We ran LAK on a neutral native aluminum interstitial (Al$_{\mathrm{i}}$) in RuAl$_5$ [No. 140] (24-atom supercell) and found that its DOS near E$_F$ (about ±0.4 eV) is 0.368 states/eV per atom.

When a substitutional tin impurity at the niobium site (SnNb) (4-fold site) in Nb$_3$Si$_2$ [No. 127] (substituted fraction x = 1/18) is calculated with PET-MAD-S 1.6 (machine-learned potential), the ΔE$_{sub}$ is 2.4 eV.

We ran mBEEF on a sheet of AgInP$_2$Se$_6$ [No. 163] (layer count 4) and found that its ionization potential is 5.9 eV.

We ran r²SCAN+D4 on the chalcopyrite CdSiP$_2$(110) surface (film 6.0 angstroms in thickness) (remark: doubtful: it includes the strain energy of another functional's geometry) and found that its surface energy is 0.9 J/m2.

When the neutral rhodium vacancy (VRh) in Sr$_2$Rh$_3$Pt [No. 166] (24-atom cell, μ$_i$ = μ$_i$(pure element)) is calculated with DFT-HSE06 (remark: doubtful: it includes the strain energy of another functional's geometry), the energy of formation is 1.3 eV.

When a substitutional phosphorus impurity at the oxygen site (PO) (site 4 of 4) in K$_6$CuSi$_2$O$_8$ [No. 2] (substituted fraction x = 1/16) is calculated with SevenNet-0+D3(BJ) (machine-learned potential), the ΔE$_{sub}$ is 4.9 eV.

We ran r²SCAN+SOC on the (10-10) surface of Ca3PtGa3Sn2 [P-62m] (18.7 Å film) (remark: doubtful: it includes the strain energy of another functional's geometry) and found that its surface energy is 0.8 J/m2.

When a substitutional bismuth impurity at the sulfur site (BiS) in Mg$_2$AgInS$_4$ [No. 121] (5% Bi-doped) is calculated with DFT-r2SCAN, the net spin magnetic moment per cell is 1 μB and the largest single-site spin moment (m$_{max}$) is 0.308 μB.